Computed values

r2SCAN+rVV10 gives hexagonal Ru (0001) with a rhombohedral Al2O3 (0001) overlayer (remark: an idealized interface; this method failed its lab check) an ion-relaxed inverse interfacial capacitance C_i⁻¹ of -1.2 m²/F and an interface contribution to EOT (relaxed ions) of -0.4 angstrom.
r2SCAN+rVV10 gives bcc Mo (110) with a zircon-type ZrSiO4 (110) overlayer (remark: an idealized interface; this method failed its lab check) an ion-relaxed inverse interfacial capacitance C_i⁻¹ of 0.1 m²/F and an interface contribution to EOT (relaxed ions) of 0.0 angstrom.
r2SCAN+rVV10 gives cubic Fe (100) with a tetragonal LaOCl (001) overlayer (remark: an idealized interface; this method failed its lab check) an ion-relaxed inverse interfacial capacitance C_i⁻¹ of 0.1 m²/F and an interface contribution to EOT (relaxed ions) of 0.0 angstrom.
r2SCAN+rVV10 gives fcc Al (111) with a rhombohedral Al2O3 (0001) overlayer (remark: an idealized interface; this method failed its lab check) an ion-relaxed inverse interfacial capacitance C_i⁻¹ of -0.6 m²/F and an interface contribution to EOT (relaxed ions) of -0.2 angstrom.
r2SCAN+rVV10 gives Pnma CaZrO3(100) on Im-3m Mo(110) (remark: an idealized interface; this method failed its lab check) an ion-relaxed inverse interfacial capacitance C_i⁻¹ of -0.7 m²/F and an interface contribution to EOT (relaxed ions) of -0.2 angstrom.
r2SCAN+rVV10 gives P-3m1 La2O3(0001) on Fm-3m Au(100) (remark: an idealized interface; this method failed its lab check) an ion-relaxed inverse interfacial capacitance C_i⁻¹ of 0.3 m²/F and an interface contribution to EOT (relaxed ions) of 0.1 angstrom.
r2SCAN+rVV10 predicts that graphene with a cubic ZrO2 (111) (distorted by relaxation) overlayer (remark: it rests on a soft mode; an idealized interface; this method failed its lab check) has an ion-relaxed inverse interfacial capacitance C_i⁻¹ of 10.6 m²/F and an interface contribution to EOT (relaxed ions) of 3.7 angstrom.
r2SCAN+rVV10 gives fcc Cu (110) with an orthorhombic YF3 (010) overlayer (remark: an idealized interface; this method failed its lab check) an ion-relaxed inverse interfacial capacitance C_i⁻¹ of 1.2 m²/F and an interface contribution to EOT (relaxed ions) of 0.4 angstrom.